Calculated properties

## PtAl in P213, randomly placed Pt vacancies, 6.2 per 100 lattice sites, or 12% of the Pt sites
DFT (PBEsol) results
typical dNN(Pt–Pt): 2.96 Å
typical shortest Pt–Al distance for each Pt atom: 2.54 Å
typical dNN(Al–Al): 2.95 Å

## PtSi in #62, antisite mixing between the sublattices, LRO parameter 0.90, ordered = 1, random = 0
DFT (PBEsol) results
remark: the perfect host distorts too
typical dNN(Pt–Pt): 2.83 Å
typical shortest Pt–Si distance for each Pt atom: 2.41 Å
typical dNN(Si–Si): 2.80 Å